Calculated properties

Sc2O(001) surface (space group I41/amd), 12.0 Å film | MACE-MPA-0 (machine-learned potential) | surface energy 1.14 J/m2
Ga2SbS4(100) surface (space group I4/m), 3.6 Å film | rev-vdW-DF2 (remark: doubtful: it includes the strain energy of another functional's geometry) | surface energy 0.49 J/m2
Mg3TiRh4(11-20) surface (space group R-3m), 6.5 Å film | r2SCAN+D3(BJ) (remark: doubtful: it includes the strain energy of another functional's geometry) | surface energy 2.23 J/m2
W2IrRh(110) surface (space group P4/mmm), 3.9 Å film | HSE06 (remark: doubtful: it includes the strain energy of another functional's geometry) | surface energy 3.36 J/m2
VTa2NbC4(11-20) surface (space group R3m), 4.6 Å film | PBEsol | surface energy 3.61 J/m2
HgZn2Te3(010) surface (space group Imm2), 19.7 Å film | Stillinger-Weber (force field) | surface energy 0.69 J/m2
ZrNbN(101) surface (space group P4/nmm), 9.1 Å film | optB86b-vdW (remark: doubtful: it includes the strain energy of another functional's geometry) | surface energy 2.83 J/m2
In3Al2N2P3(11-20) surface (space group R3m), 7.6 Å film | PET-OMat-S (machine-learned potential) | surface energy 0.71 J/m2
CaTaIr (space group P4/nmm), (100) surface, 4.5 Å film | PET-MAD-S 1.6 (machine-learned potential) | surface energy 1.48 J/m2
Ni2TlSe2 (space group I4/mmm), (101) surface, 11.0 Å film | PET-OMAD-S (machine-learned potential) | surface energy 0.42 J/m2
LaOsGe3(100) surface (space group I4mm), 17.7 Å film | PBEsol | surface energy 1.31 J/m2
K2PdF3Br(010) surface (space group Amm2), 9.9 Å film | SevenNet-l3i5 (machine-learned potential) | surface energy 0.28 J/m2